Pt2Er3 (R-3, #148); DFT (r2SCAN); volume: 23 Å³ per atom